freestanding (110)-oriented tetragonal HfO2 (P42/nmc) thin film with a thickness of 6 cation layers, indexed on a 3.6 × 3.6 × 5.2 Å cell, with 1 × (O replaced by NH) on each face per 26 Å² cell by r2SCAN+rVV10 (remark: not checked against measurements; the film left that phase as it relaxed, and what it became depends on the search; the bare film was held to its symmetry) => surface functionalization energy per O replaced by NH (from the bare film, reactant NH3, byproduct H2O, negative if downhill) -0.128 eV
Pca2_1 ZrO2 (001) slab in vacuum (6 cation layers), polar axis c, at -1.5% biaxial strain, with 1 × (OH⁻ added on the positive face and H⁺ added on the negative face) per 26 Å² cell by PBEsol on r2SCAN+rVV10 geometries (remark: not checked against measurements; rough, as the bare film leaves this phase) => reaction energy ΔE per +/− charge pair deposited on the surfaces of the adsorbate-free slab, with H2O as reactant (negative if downhill) -0.569 eV
a free-standing (110) film of 6 cation layers cut from tetragonal (P42/nmc) Hf0.5Zr0.5O2, indexed on a 3.6 × 3.6 × 5.2 Å cell, Hf and Zr in alternate planes, with 2 HCl taken up on each face per 26 Å² cell by LDA on r2SCAN+rVV10 geometries (remark: not checked against measurements; the bare film is only metastable; it may have no barrier to the lower form; only metastable) => reaction energy per HCl taken up by the bare film (negative if exothermic) -2.015 eV